Simulation summary

At the PBE level, the rock-salt MgS(001) surface [Fm-3m, cubic] (film 10.4 angstroms in thickness) shows a nearest-neighbor distance averaged over all atoms of 2.564 Å, a z_max − z_min of the slab's atomic positions of 8.001 Å and a shortest interatomic distance of 2.512 Å.